At the r²SCAN level, Cu3Au-type Pt3In shows a shear modulus of 67.3 GPa and a Young's modulus of 183 GPa. According to r2SCAN+rVV10, Co2Mn2O5(OH)3 (space group P1) has a density of 5.17 g/cm³, an energy above competing phases of 31 meV/atom and a cohesive energy of 4.65 eV/atom. According to r²SCAN, NaAgCO3 (space group C2/m) has a net moment of 0.00 μB per atom. According to HSEsol, CsCl-type RuSi (space group Pm-3m) has a net moment of 0.00 μB per atom. At the r2SCAN+U level, BiNiO3 (space group R3c) shows a net moment of 0.20 μB per atom. At the HSE06 level, LaHgAlTe4 (space group I222) shows a calculated band gap of 1.12 eV. According to HSE06, Cs2Na2PbTe4 (space group P4_2/mcm) has a calculated least direct gap of 1.10 eV. As measured, CuAl0.5Ga0.5Se2 (alloy) has a band gap of 2.21 eV (single crystal, 10 K, from A exciton series, wavelength-modulated reflectivity). According to GW (G0W0 from r2SCAN), Cu2GaAlSe4 (space group Pc) (start: r²SCAN) has a calculated band gap of 1.27 eV.